- rhombohedral Hf2CO [R-3m], (10-10) facet, 4.7 Å film: MACE-MPA-0 (machine-learned potential) surface energy 2.3 J/m2
- rhombohedral Hg2STe [R3m], (11-20) facet, 8.8 Å film: DFT-LDA (remark: doubtful: it includes the strain energy of another functional's geometry) surface energy 0.2 J/m2
- trigonal CuInO2 [P3m1], (11-20) facet, 5.1 Å film: GGA-PBEsol surface energy 0.8 J/m2
- monoclinic TiGeSi [C2/c], (001) facet, 6.5 Å film: r²SCAN (remark: doubtful: it includes the strain energy of another functional's geometry) surface energy 1.8 J/m2